First-principles data

PBE+D3 gives orthorhombic Ga3AsSb2 (Imm2) (remark: doubtful: the pseudopotential, basis or grid may have caused an error) a lowest optical phonon at the zone centre (negative if imaginary) of -58.36 cm⁻¹.
PBEsol predicts that rhombohedral GdScTe2 (R-3m) (+0.8% [1-100] uniaxial strain) (remark: doubtful) has a density of states within about 0.2 eV of the Fermi level of 1.030 states/eV per atom and a spin polarisation near the Fermi level of -45.48 %.